Computed values

Task: estimate the rev-vdW-DF2 result for the elementary step (CH3C5H4)* → cyclo[C(CH2)CHCHCHCH]* + H* on the Ir(100) surface (remark: not checked against measurements).
Answer: reaction energy (each species adsorbed separately) -0.45 eV

Task: estimate the r²SCAN ΔSCF result for a hydroxyl's O at an O vacancy holding two H (charge +2) in amorphous In-Zn mixed oxide with a molar In-to-Zn ratio of 1:1 (remark: a learned potential made the glass; without the cell's charged background, about 0.2 eV higher per unit of positive charge; some sites aren't minima in HSE06; some sites include a lasting rearrangement of the glass).
Answer: core-level O 1s binding-energy shift (relative to its element's mean in the defect-free film, mean over 7 sites) 1.50 eV, core-level O 1s binding-energy shift (relative to its element's mean in the defect-free film, lowest of 7 sites) 1.31 eV and core-level O 1s binding-energy shift (relative to its element's mean in the defect-free film, highest of 7 sites) 1.88 eV

Q: What does optB86b-vdW on r²SCAN geometries give for an Os_Ru center in ruthenium silicide (RuSi) (space group Pm-3m) (remark: not checked against measurements)?
A: The solution energy (against bulk Os and bulk Ru) is 0.60 eV.

Task: estimate the PBEsol result for the band of the rock of SiH3 bonded to Ge (2 modes per cell) at the reacting site after the step SiH4(g) → SiH3* + H* (at the two atoms of one dimer (bare Ge and bare Ge)) on otherwise Cl-passivated Ge(001)-(2×1) surface (2.6 nm² cell) (remark: not checked against measurements; the product may have lower forms; rough, from few k-points).
Answer: infrared intensity (per cell, summed over both in-plane directions) 32 km/mol

Task: estimate the r²SCAN+rVV10 result for a Cr_i center in zinc telluride (ZnTe) (remark: the guest may have taken a host atom's site).
Answer: Bader charge of the Cr atom (defect charge -1) 0.70 e

Task: estimate the TASK result for missing O atom with S added, near the boundary of amorphous Al2O3 on amorphous In3GaZn2O8 (0.4 Å into the amorphous In3GaZn2O8 from interface 1) (remark: one site in one model; the glass itself may hold the carrier; the passivant doesn't stay bonded at the defect; includes a wider rearrangement of the stack; an unsure charge correction; its depth differs with its charge; the same calculation in HSE06 missed its lab check).
Answer: transition level above valence band of amorphous In3GaZn2O8 (+6/+4) 1.23 eV and transition level above valence band of amorphous In3GaZn2O8 (+6/0) 0.97 eV

Task: estimate the HISS + one-dimensional multiphonon theory with HSE06 coupling result for Al on Ti's site in anatase TiO2 (space group I41/amd) (net spin 2 μB at charge +1 and 1 μB at charge 0) (remark: the same atoms are lower as another defect; the carrier changes its orbital on the way; from an extrapolated curve; other routes probably dominate; such values missed their lab check badly, and real capture can be far faster).
Answer: direct multiphonon capture cross-section at 300 K (electron capture at charge +1) 6.8e-21 cm²

Task: estimate the HSE06 at r²SCAN's lattice result for the Be_Ga-S_N associate in gallium nitride (GaN) (charge 0, Cs symmetry, local vibrational mode: the highest of 5, in a phonon gap) (remark: its lab check passed, but had no case like this).
Answer: harmonic wavenumber 470 cm-1

Q: What does r²SCAN+rVV10 give for the band of the symmetric C-H stretch of CH3 bonded to Al (one mode per cell) at the reacting site after the step O-H* + O-AlMe2* → (O)2AlMe* + CH4 (earlier: AlMe3 monomer binds at O-H and loses Me as CH4) on amorphous InGaZnO4 with 6.9 OH/nm² (1.2 nm² cell) (remark: not checked against measurements; one small patch, and a learned potential made the glass; noisy force constants; the product may have lower forms)?
A: The infrared intensity (per cell, field normal to the surface) is 2.3 km/mol.

Q: What does PBEsol give for a random distribution of silicon vacancies in nickel silicide (Ni2Si) (space group Pnma) (12.0 per 100 lattice sites, or 36% of the Si sites, begun with parallel moments) (remark: the lattice partly rebuilt itself on relaxing; not fully relaxed)?
A: The mean size of an atom's magnetic moment is 0.00 μB and the largest size of an atom's magnetic moment is 0.08 μB.

Task: estimate the r²SCAN result for a S_O center in β-Ga2O3 (space group C2/m) (charge +2, at a 3-fold site of O, C1 symmetry).
Answer: bond length S-O (at the defect) 1.693 Å and net spin moment 0 μB

Task: estimate the r²SCAN result for a Ga atom (bonded to 5 O at 1.83 to 2.02 Å) in amorphous In-Ga mixed oxide with a molar In-to-Ga ratio of 1:5 (defect-free, quenched sample 3) (remark: such values missed their lab check; a learned potential made the glass).
Answer: quadrupole coupling C_Q of ⁷¹Ga -14.8 MHz and field-gradient asymmetry η 0.26